Simulation summary

Crystal & Case & Theory & Remark & Result \\
\hline
SiH2(NEt2)2 adsorbed on bare NiSi(010), in the setting Pnma, whose b is the shortest axis & coverage 0.44 per nm², intact & r2SCAN+rVV10 & the thin slab distorts; the surface is metastable, as it has a lower form & shortest Si-Ni bond length between adsorbate and surface 2.23 angstrom; shortest N-Si bond length between adsorbate and surface 1.95 angstrom; shortest H-Ni bond length between adsorbate and surface 1.58 angstrom; maximum adsorption-induced Si–N bond length change 0.199 angstrom; maximum adsorption-induced Si–H bond length change 0.196 angstrom; maximum adsorption-induced C–N bond length change 0.047 angstrom \\
SiCH3 adsorbed on the Si-terminated NiSi2(111) surface & - & rev-vdW-DF2 & - & minimum adsorbate–surface Si–Ni distance 2.36 angstrom; shortest bond from adsorbate Si to surface Si 2.45 angstrom; d(C–H) in the adsorbate 1.10 angstrom; d(C–Si) in the adsorbate 1.89 angstrom \\